Within PBE0@PBE, InGaSe2 (space group P-3m1) is found to have a computed lowest direct band-gap energy E$_{dir}$ of 1.757 eV.

The (0 1 0) surface of Mg$_{3}$SSe$_{2}$ (space group No. 36) (3.6 Å thick layer) was studied in GGA-PBEsol, where its ionization energy equals 6.2 eV.

O$_{4}$SiSn (space group No. 65) was studied in GGA-PBE, where its formation energy per atom equals -2.0 eV atom⁻¹.

The (001) surface of Pt (space group Fm-3m) (17.6 Å film) was studied in GGA-PBE (remark: doubtful: it includes the strain energy of another functional's geometry), where its specific surface energy equals 1.8 J m-2. In the lab, Pt (Fm-3m) shows a mean surface energy of 2.28 J/m² (polycrystal).